According to HSE, a (010) surface slab of HZO (~7 Å thick ({100} of the parent tetragonal lattice), outermost O replaced by Se) (remark: doubtful: the step to a band edge, which was taken from another method's bands, may not hold here) has a calculated band gap of 0.51 eV. According to LDA, the (0 1 0) surface of anticotunnite sodium sulphide (8.6 Å slab) has an ionization potential of 4.19 eV.